Computed values

r2SCAN and r2SCAN+rVV10 predicts that monoclinic C8H10K2N2Zn (space group C2/c, no. 15) has an electronic permittivity of 2.44, an ionic permittivity of 1.89, a refractive index of 1.56, a birefringence of 0.014, a reflectance below the gap of 0.048 and an electronic polarisability of 23.3 Å³ per formula unit.
r2SCAN and r2SCAN+rVV10 predicts that triclinic C4H9NaO7 (space group P-1, no. 2) has an electronic permittivity of 2.33, an ionic permittivity of 1.82, a refractive index of 1.52, a birefringence of 0.226, a reflectance below the gap of 0.043 and an electronic polarisability of 13.9 Å³ per formula unit.
HSE06 predicts that Ba2TeO5 (space group C2) has an electronic permittivity of 2.86, a refractive index of 1.69, a birefringence of 0.067, a reflectance below the gap of 0.066 and an electronic polarisability of 14.9 Å³ per formula unit.
r2SCAN+U and HSE06 predicts that trigonal CoTiTeO6 (space group P-31c, no. 163) has an electronic permittivity of 4.45, an ionic permittivity of 11.8, a refractive index of 2.11, a birefringence of 0.279, a reflectance below the gap of 0.127 and an electronic polarisability of 12.8 Å³ per formula unit.
r²SCAN gives tetragonal AgBiCr4O14 (space group I4, no. 79) (remark: has imaginary modes) an electronic permittivity of 4.84, an ionic permittivity of 18.1, a refractive index of 2.20, a birefringence of 0.204, a reflectance below the gap of 0.141 and an electronic polarisability of 39.4 Å³ per formula unit.
HSE06 gives tetragonal Sr4CaS5 (space group I4/mmm, no. 139) an electronic permittivity of 4.26, a refractive index of 2.06, a birefringence of 0.001, a reflectance below the gap of 0.121 and an electronic polarisability of 32.8 Å³ per formula unit.
HSE06 gives monoclinic Cu2Ru3O8 (space group C2/m, no. 12) an electronic permittivity of 7.79, a refractive index of 2.79, a birefringence of 0.574, a reflectance below the gap of 0.223 and an electronic polarisability of 23.3 Å³ per formula unit.
PBEsol+U predicts that Ruddlesden-Popper Sr3Fe2O6 has an electronic permittivity of 5.44, an ionic permittivity of 14.2, a refractive index of 2.33, a birefringence of 0.307, a reflectance below the gap of 0.160 and an electronic polarisability of 21.3 Å³ per formula unit.
r²SCAN predicts that KLaP2S6 (space group P21/c) has an electronic permittivity of 4.72, an ionic permittivity of 4.16, a refractive index of 2.17, a birefringence of 0.199, a reflectance below the gap of 0.137 and an electronic polarisability of 32.8 Å³ per formula unit.
r²SCAN gives triclinic Pr2SiO4(CN2) (space group P-1, no. 2) an electronic permittivity of 3.75, an ionic permittivity of 8.14, a refractive index of 1.94, a birefringence of 0.264, a reflectance below the gap of 0.102 and an electronic polarisability of 15.6 Å³ per formula unit.
HSE06 gives monoclinic thorium triselenide (ThSe3) (space group P21/m, no. 11) an electronic permittivity of 6.21, a refractive index of 2.49, a birefringence of 0.389, a reflectance below the gap of 0.183 and an electronic polarisability of 17.6 Å³ per formula unit.
r2SCAN and r2SCAN+rVV10 gives triclinic In2SiS3 (space group P-1, no. 2) an electronic permittivity of 7.98, a refractive index of 2.83, a birefringence of 0.407, a reflectance below the gap of 0.228, an electronic polarisability of 25.1 Å³ per formula unit and a highest polar longitudinal frequency of 579 cm-1.
HSE06 gives orthorhombic BaLaAgTe2Se (space group Cmcm, no. 63) an electronic permittivity of 7.14, a refractive index of 2.67, a birefringence of 0.075, a reflectance below the gap of 0.207 and an electronic polarisability of 30.7 Å³ per formula unit.
r²SCAN gives orthorhombic dizirconium oxide phosphate (Zr2O(PO4)2) (space group Cmce, no. 64) an electronic permittivity of 3.30, an ionic permittivity of 7.66, a refractive index of 1.82, a birefringence of 0.149, a reflectance below the gap of 0.084 and an electronic polarisability of 17.9 Å³ per formula unit.
HSE06 predicts that orthorhombic germanous oxide (GeO) (space group Pca21, no. 29) has an electronic permittivity of 4.97, a refractive index of 2.23, a birefringence of 0.027, a reflectance below the gap of 0.145 and an electronic polarisability of 4.29 Å³ per formula unit. Experimentally, GeO (amorphous) has a refractive index of 1.78.
HSE06 gives La4Zr3O12 (space group P1) an electronic permittivity of 4.15, a refractive index of 2.04, a birefringence of 0.040, a reflectance below the gap of 0.117 and an electronic polarisability of 34.1 Å³ per formula unit.
r2SCAN+U and HSE06 predicts that Th2S3-type dititanium trioxide has an electronic permittivity of 10.9, an ionic permittivity of 10.1, a refractive index of 3.29, a birefringence of 0.994, a reflectance below the gap of 0.285 and an electronic polarisability of 8.45 Å³ per formula unit. In experiments on Ti2O3 (R-3c), the electronic permittivity is 31.2 (in the basal plane, IR reflectance oscillator fit).
r2SCAN+U and HSE06 predicts that monoclinic lithium vanadium diphosphate (LiVP2O7) (space group P21, no. 4) has an electronic permittivity of 2.78, an ionic permittivity of 3.83, a refractive index of 1.67, a birefringence of 0.062, a reflectance below the gap of 0.062 and an electronic polarisability of 11.5 Å³ per formula unit.
r2SCAN+U and HSE06 predicts that Ag2NiGaF7 (space group Imma) (remark: has imaginary modes) has an electronic permittivity of 2.48, a refractive index of 1.57, a birefringence of 0.012, a reflectance below the gap of 0.050, an electronic polarisability of 11.3 Å³ per formula unit and a highest polar longitudinal frequency of 585 cm-1.
HSE06 gives monoclinic SrZrSi2O7 (space group C2, no. 5) an electronic permittivity of 3.07, a refractive index of 1.75, a birefringence of 0.044, a reflectance below the gap of 0.075 and an electronic polarisability of 13.8 Å³ per formula unit.
r²SCAN predicts that Ag2HgSiSe2S2 (space group Fmm2) has an electronic permittivity of 7.87, a refractive index of 2.81, a birefringence of 0.317, a reflectance below the gap of 0.225, an electronic polarisability of 32.1 Å³ per formula unit and a highest polar longitudinal frequency of 511 cm-1.
HSE06 predicts that MgAl2TeO6 (space group C2/c) has an electronic permittivity of 3.54, a refractive index of 1.88, a birefringence of 0.083, a reflectance below the gap of 0.094 and an electronic polarisability of 12.6 Å³ per formula unit.
HSE06 gives orthorhombic lithium aluminum hexafluoride an electronic permittivity of 1.91, a refractive index of 1.38, a birefringence of 0.009, a reflectance below the gap of 0.026 and an electronic polarisability of 5.19 Å³ per formula unit. In the lab, it shows a refractive index of 1.3714.
HSE06 gives monoclinic KCu2(SO4)2(OH)2 (space group C2/m, no. 12) an electronic permittivity of 3.28, a refractive index of 1.81, a birefringence of 0.262, a reflectance below the gap of 0.083 and an electronic polarisability of 20.0 Å³ per formula unit.